We ran HSE06 on BaSrBiVO6 (R3) (on the lattice of BaSrBiSbO6) and found that its calculated band gap is 3.0 eV. When Ba3SSe2 (P-3m1, #164) is calculated with rSCAN, the calculated band gap is 2.3 eV. We ran LDA on ordered AlP0.5As0.5 (P-4m2, #115) (8 GPa) and found that its calculated band gap is 0.9 eV. We ran optB88-vdW on ordered BaSe0.75Te0.25 (I4/mmm, #139) and found that its calculated band gap is 1.8 eV. When Ag2CdZn3Al2S8 (P1, #1) is calculated with r²SCAN+SOC, the calculated band gap is 2.4 eV. When BeZnS2 (I-42d, #122) is calculated with DD-r²SCANH, the calculated band gap is 4.6 eV. We ran LAK on LaMnFeSi2 (I-4m2, #119) and found that its calculated band gap is 0.0 eV. When TiCuPt (P6_3/mmc, #194) is calculated with PBEsol, the calculated band gap is 0.0 eV.